Simulation summary

crystal, space group, system, theory, result
BeAl2C2, "I-42d, #122", (110) surface plane, PBEsol, ionization potential 4.98 eV
PbMn4O9, "C2/m, #12", -, r²SCAN+U+rVV10, energy of formation -1.75 eV per atom
CsAl3Sb2Te2, "P4_2/mmc, #131", -, r²SCAN+rVV10, net moment 0.00 μB per atom
Ge(SeO3)(TeO3), "P2_13, #198", -, r²SCAN+rVV10, bulk modulus 60 GPa